{"formula": "Fe2CuPtNi4", "sg": "P2/m", "case": "1 + 1 superlattice", "xc": "DFT-PBE", "average distance between Pt and its 12 nearest neighbours [Å]": 2.595, "average distance between Cu and its 12 nearest neighbours [Å]": 2.550}